Calculated properties

We ran RPBE on HfO2 (space group Pca21) (polar orthorhombic structure, axes b < c < a, in tension along [100], other stresses relaxed) (remark: past the peak, where the crystal may have given way) and found that its true stress σ at a tensile strain of 2.5% is 2.58 GPa.